Calculated properties

Compound; Space group; Theory; Result
orthorhombic In2Zn9Sr3; Immm; DFT-r2SCAN; "interband contribution to ε_2 at 0.5 eV 88; interband contribution to ε_2 at 0.75 eV 59; interband contribution to ε_2 at 1 eV 47; interband contribution to ε_2 at 1.25 eV 37; interband contribution to ε_2 at 1.5 eV 30; interband contribution to ε_2 at 2 eV 21"
tetragonal InAgLa2; P4/mmm; DFT-r2SCAN; "interband contribution to ε_2 at 0.5 eV 36; interband contribution to ε_2 at 0.75 eV 27; interband contribution to ε_2 at 1 eV 42; interband contribution to ε_2 at 1.25 eV 36; interband contribution to ε_2 at 1.5 eV 25; interband contribution to ε_2 at 2 eV 18"
MnNi3Al4; P4/mmm; DFT-r2SCAN; "interband contribution to ε_2 at 3 eV 13; interband contribution to ε_2 at 5 eV 8.7"
tetragonal Al3FeSi2; I4cm; DFT-r2SCAN; "interband contribution to ε_2 at 3 eV 30; interband contribution to ε_2 at 5 eV 16"
tetragonal CoFeZrSc; P4mm; DFT-r2SCAN; "interband contribution to ε_2 at 0.5 eV 19; interband contribution to ε_2 at 0.75 eV 26; interband contribution to ε_2 at 1 eV 32; interband contribution to ε_2 at 1.25 eV 32; interband contribution to ε_2 at 1.5 eV 30; interband contribution to ε_2 at 2 eV 19"
BaZrZnAs3; P21/m; r²SCAN+rVV10; "interband contribution to ε_2 at 3 eV 7.7; interband contribution to ε_2 at 5 eV 11"
cubic ZrScBa2Se6; Fm-3m; r²SCAN+rVV10; "interband contribution to ε_2 at 0.5 eV 4.7; interband contribution to ε_2 at 0.75 eV 1.1; interband contribution to ε_2 at 1 eV 0.35; interband contribution to ε_2 at 1.25 eV 0.34; interband contribution to ε_2 at 1.5 eV 1.7; interband contribution to ε_2 at 2 eV 5.2"
orthorhombic AlY2Se; Cmcm; DFT-r2SCAN; "interband contribution to ε_2 at 0.5 eV 36; interband contribution to ε_2 at 0.75 eV 33; interband contribution to ε_2 at 1 eV 28; interband contribution to ε_2 at 1.25 eV 17; interband contribution to ε_2 at 1.5 eV 13; interband contribution to ε_2 at 2 eV 10"
monoclinic Ga8Zn2Au; C2/m; DFT-r2SCAN; "interband contribution to ε_2 at 3 eV 16; interband contribution to ε_2 at 5 eV 3.4"
orthorhombic Ag2Pd2Ca5; Cmce; DFT-r2SCAN; "interband contribution to ε_2 at 0.5 eV 60; interband contribution to ε_2 at 0.75 eV 50; interband contribution to ε_2 at 1 eV 35; interband contribution to ε_2 at 1.25 eV 21; interband contribution to ε_2 at 1.5 eV 14; interband contribution to ε_2 at 2 eV 10"
ScZrRu2; Fm-3m; DFT-r2SCAN; "interband contribution to ε_2 at 3 eV 16; interband contribution to ε_2 at 5 eV 12"
orthorhombic InPd2Sr; Pmma; DFT-r2SCAN; "interband contribution to ε_2 at 0.5 eV 32; interband contribution to ε_2 at 0.75 eV 37; interband contribution to ε_2 at 1 eV 31; interband contribution to ε_2 at 1.25 eV 25; interband contribution to ε_2 at 1.5 eV 22; interband contribution to ε_2 at 2 eV 14"